Calculated properties

CaLaPdZn (Amm2) by PBEsol+SOC → theoretical electronic band gap 0.00 eV
Mg3Zn2O5 (C2/m) by GW (G₀W₀@r2SCAN) → theoretical electronic band gap 4.94 eV
Ga2Te3 (I41md), -0.75% biaxial strain in the (001) plane by GGA-PBEsol → theoretical electronic band gap 0.83 eV [measured: unstrained Ga2Te3 (F-43m): band gap 1.1 eV (298 K)]
YInSc2Al2N6 (Cm) by HSE → theoretical electronic band gap 2.20 eV
NiAlSb (F-43m) by PBEsol+DMFT → theoretical electronic band gap 0.00 eV
RbIrS2 (P-3m1) by HSE → theoretical electronic band gap 2.37 eV
Ga2PbBr6 (R3), -3% biaxial strain in the (0001) plane by mTASK → theoretical electronic band gap 4.30 eV
TeS2 (C2), +2.4% biaxial strain in the (100) plane by HSE06+D3(BJ) → theoretical electronic band gap 1.71 eV
CsYHgBr6 (P312) by MGGAC → theoretical electronic band gap 3.37 eV
AsFCl2 (Cm) by HSE06+D3(BJ) (remark: doubtful: it relaxed to a cell whose proportions differ from the given one's by over 8%) → theoretical electronic band gap 5.08 eV
AlB3N4 (P-4m2), at 3 GPa by HSE → theoretical electronic band gap 4.75 eV
Y6As2PSb3 (C2/m) by HSE → theoretical electronic band gap 0.00 eV
PdIn2 (I4/mcm) by optB88-vdW → theoretical electronic band gap 0.00 eV
Sc6In3P2N (C2/m) by DFT-LDA → theoretical electronic band gap 0.00 eV
Y2CoPtB (P4/mmm), +3% biaxial strain in the (110) plane, other dimensions held by r²SCAN → theoretical electronic band gap 0.00 eV
NaLaScNbO6 (R3) by DD-PBE0 → theoretical electronic band gap 6.22 eV